Simulation summary

Q: What does r2SCAN+U give for Sc2CrVO6 (R3)?
A: The first-neighbor distance r(Cr–O) is 1.99 Å, the first-neighbor distance r(V–O) is 1.99 Å and the first-neighbor distance r(Sc–O) is 2.05 Å.

Task: estimate the DFT (r2SCAN) result for monoclinic Pd2Pt4Cu (C2/m).
Answer: first-neighbor distance r(Pd–Pt) 2.69 Å and first-neighbor distance r(Pt–Cu) 2.71 Å

Q: What does DFT (r2SCAN) give for tetragonal YIr2Si2 (P4/nmm)?
A: The first-neighbor distance r(Ir–Si) is 2.36 Å and the first-neighbor distance r(Y–Ir) is 3.12 Å.

Q: What does DFT (r2SCAN) give for rhombohedral Ba3Pd2Pt7 (R-3m)?
A: The first-neighbor distance r(Pd–Pt) is 2.71 Å, the d_NN(Pt–Pt) is 2.78 Å, the first-neighbor distance r(Ba–Pt) is 3.20 Å and the first-neighbor distance r(Ba–Pd) is 3.21 Å.

Q: What does r2SCAN+rVV10 give for FrGdSe4 (P4/nbm)?
A: The d_NN(Se–Se) is 2.40 Å, the first-neighbor distance r(Gd–Se) is 3.00 Å and the first-neighbor distance r(Fr–Se) is 3.75 Å.

Task: estimate the r2SCAN+rVV10 result for rhombohedral Ca2LaUS6 (R3).
Answer: first-neighbor distance r(U–S) 2.63 Å, first-neighbor distance r(Ca–S) 2.77 Å and first-neighbor distance r(La–S) 2.82 Å

Task: estimate the DFT (r2SCAN) result for monoclinic BaSr2F8 (Cm).
Answer: d_NN(F–F) 1.95 Å, first-neighbor distance r(Sr–F) 2.37 Å and first-neighbor distance r(Ba–F) 2.65 Å

Q: What does DFT (r2SCAN) give for tungsten bronze NaBa2Nb5O15 (P4bm)?
A: The first-neighbor distance r(Nb–O) is 1.83 Å, the first-neighbor distance r(Na–O) is 2.55 Å and the first-neighbor distance r(Ba–O) is 2.71 Å.

Q: What does r2SCAN+rVV10 give for C12H34Gd2N2O26P4 (P-1)?
A: The first-neighbor distance r(H–O) is 0.97 Å, the first-neighbor distance r(N–H) is 1.05 Å, the first-neighbor distance r(H–C) is 1.09 Å, the first-neighbor distance r(C–O) is 1.24 Å, the first-neighbor distance r(P–O) is 1.50 Å and the first-neighbor distance r(Gd–O) is 2.30 Å.

Q: What does DFT (r2SCAN) give for tetragonal TiV3 (P4/nmm)?
A: The d_NN(V–V) is 2.61 Å and the first-neighbor distance r(Ti–V) is 2.78 Å.

Task: estimate the DFT (r2SCAN) result for orthorhombic GaTi2V2S8 (Imm2).
Answer: first-neighbor distance r(Ga–S) 2.30 Å, first-neighbor distance r(Ti–S) 2.31 Å and first-neighbor distance r(V–S) 2.36 Å

Q: What does DFT (r2SCAN) give for cubic YScW4 (F-43m)?
A: The d_NN(W–W) is 2.73 Å, the first-neighbor distance r(Sc–W) is 3.20 Å and the first-neighbor distance r(Y–W) is 3.20 Å.

Q: What does DFT (r2SCAN) give for orthorhombic YCo3 (Pmmn)?
A: The d_NN(Co–Co) is 2.33 Å and the first-neighbor distance r(Y–Co) is 2.83 Å.

Task: estimate the DFT (r2SCAN) result for orthorhombic Y2ScPtGa3Ge2 (Amm2).
Answer: first-neighbor distance r(Pt–Ga) 2.61 Å, first-neighbor distance r(Ga–Ge) 2.69 Å, first-neighbor distance r(Sc–Pt) 2.73 Å and first-neighbor distance r(Y–Pt) 2.93 Å

Task: estimate the r2SCAN+rVV10 result for hexagonal GdDyH2Br4 (P-6m2).
Answer: first-neighbor distance r(Dy–H) 2.21 Å, first-neighbor distance r(Gd–H) 2.21 Å, first-neighbor distance r(Dy–Br) 2.91 Å and first-neighbor distance r(Gd–Br) 2.94 Å

Q: What does DFT (r2SCAN) give for tetragonal Gd3Ga2 (I4/mcm)?
A: The d_NN(Ga–Ga) is 2.78 Å and the first-neighbor distance r(Gd–Ga) is 2.95 Å.